We ran HSE06 on CaNb2O4 (space group Pbcm) and found that its computed lowest direct bandgap is 2.38 eV, its computed band gap with SOC is 2.07 eV, its crystal density is 5.53 g/cc and its formation energy with respect to competing phases is -95 meV atom⁻¹.